First-principles data

ordered Sn$_{0.5}$Ge$_{2.5}$N$_4$ in F$\bar{4}$3m, no. 216; GLLB-SC; hole effective mass (harmonic mean over directions) 0.989 mₑ
Mg$_3$ZnPb$_2$S$_4$Se$_2$ in P1, no. 1; PBEsol; hole effective mass (harmonic mean over directions) 1.068 mₑ
Ba3SrGe2O6 in P-3m1, -1% biaxial strain in the (10-10) plane; PBEsol; hole effective mass (harmonic mean over directions) 1.052 mₑ; energy relative to the unstrained structure 0.657 meV/atom; mean biaxial stress (tension positive) -0.649 GPa
La$_2$TaNbO$_8$ in C2, no. 5; HSE06 (remark: doubtful); hole effective mass (harmonic mean over directions) 1.795 mₑ
InGaAl3P5 in No. 160, (0001) in-plane biaxial strain of +2.4%; r2SCAN; hole effective mass (harmonic mean over directions) 0.346 mₑ; energy relative to the unstrained structure 13.77 meV/atom; mean biaxial stress (tension positive) 4.167 GPa
AgNbWO$_6$ in P$\bar{4}$2$_1$m, no. 113; r2SCAN (remark: doubtful); hole effective mass (harmonic mean over directions) 4.066 mₑ
Mg$_2$Cd$_2$ZnTe$_5$ in Imm2, no. 44; mBJ; hole effective mass (harmonic mean over directions) 0.419 mₑ; optical transition energy (median) 5.330 eV
Pb$_4$ZnS$_5$ in I4, no. 79, constrained to the Pb$_4$CdS$_5$ lattice; WC (remark: doubtful); hole effective mass (harmonic mean over directions) 0.478 mₑ
ZnNbVO$_6$ in Cm, no. 8, +2% axial strain along [100] at fixed cross-section; PBEsol; hole effective mass (harmonic mean over directions) 1.685 mₑ; energy relative to the unstrained structure 2.238 meV/atom; applied uniaxial stress (σ > 0 for tension) 3.442 GPa
SrSnO3 in Imma, +2% biaxial strain in the (100) plane; r2SCAN (remark: doubtful); hole effective mass (harmonic mean over directions) 1.556 mₑ
SiNH6F in R3m; r²SCAN+D3(BJ) (remark: doubtful); hole effective mass (harmonic mean over directions) 2.079 mₑ
NaCdCl$_3$ in R$\bar{3}$, no. 148; PBEsol (remark: doubtful); hole effective mass (harmonic mean over directions) 2.039 mₑ
Ca3Al3Si2TaO14 in P321; r²SCAN-L (remark: doubtful); hole effective mass (harmonic mean over directions) 3.129 mₑ
wurtzite-kesterite Ag$_2$ZnSiS$_4$, at a pressure of 3 GPa; PBEsol+D3; hole effective mass (harmonic mean over directions) 0.845 mₑ
C$_2$H$_6$O$_6$ in P2$_1$/c, no. 14; optPBE-vdW (remark: doubtful: it relaxed to a cell whose proportions differ from the given one's by over 8%); hole effective mass (harmonic mean over directions) 3.180 mₑ
PbSrInSbO6 in F-43m; HSE06 (remark: doubtful); hole effective mass (harmonic mean over directions) 1.231 mₑ
C$_4$H$_{12}$F$_4$O$_2$Se$_2$Sn$_2$ in P$\bar{1}$, no. 2; SCAN+rVV10; hole effective mass (harmonic mean over directions) 2.278 mₑ
Rb$_2$SrZn$_2$S$_4$ in C2/m, no. 12; MVS (remark: doubtful); hole effective mass (harmonic mean over directions) 1.032 mₑ
TiWO$_5$ in Pmc2$_1$, no. 26; PBEsol (remark: doubtful); hole effective mass (harmonic mean over directions) 1.716 mₑ
Cd2Ge3O8 in C2/m, -1.2% uniaxial strain along [100]; r2SCAN (remark: doubtful); hole effective mass (harmonic mean over directions) 1.845 mₑ
Sn$_4$H$_8$N$_2$S$_2$ in C2/c, no. 15; optB88-vdW; hole effective mass (harmonic mean over directions) 2.698 mₑ
CsLaSn$_2$O$_6$ in P4/mmm, no. 123, -1.5% axial strain along [001] at fixed cross-section; r2SCAN (remark: doubtful); hole effective mass (harmonic mean over directions) 2.014 mₑ
chalcopyrite copper gallium sulfide, uniaxial strain ε = -2% along [110]; r2SCAN; hole effective mass (harmonic mean over directions) 0.475 mₑ; energy relative to the unstrained structure 2.515 meV/atom; applied uniaxial stress (σ > 0 for tension) -2.169 GPa; vs experiment: unstrained CuGaS2 (chalcopyrite, I-42d): hole mass 0.69 m_e
KGaTe$_2$ in Cccm, no. 66; HSE06 (remark: doubtful); hole effective mass (harmonic mean over directions) 0.866 mₑ